Calculated properties

| formula | symmetry | system | method | result |
|---|---|---|---|---|
| TiMoPtSi3 | Amm2 | - | PET-OMat-S (machine-learned potential) | V/N 14.7 A^3/atom |
| O4TiV | Pmn21, orthorhombic | - | HSE06 hybrid DFT | enthalpy of formation -2.85 eV/atom |
| Co3Ga2Sn2 | R-3m, rhombohedral | - | DFT (PBEsol) | N(E) within ~0.2 eV of EF 0.411 states/eV per atom |
| FeSi2 | P6/mmm | - | PBEsol+SOC | N(E) within ~0.2 eV of EF 0.603 states/eV per atom; maximum local spin moment 2.341 μB; magnitude of the largest atomic orbital magnetic moment 0.070 μB |
| Ga2TeSe | Ima2 | +1.5% biaxial strain in the (001) plane | DFT (PBEsol) | strain energy 2.115 meV/atom; mean in-plane normal stress in the tension-positive convention 1.012 GPa |
| La3Ag2NiGa2Sn | Imm2 | - | HSE06 hybrid DFT | calculated Eg 0.00 eV |
| GeIr2Zn | Fm-3m, cubic | - | HSE06 hybrid DFT | calculated Eg 0.00 eV |
| Se4Ta5 | I4/m, tetragonal | - | DFT (PBEsol) | V/N 18.1 A^3/atom |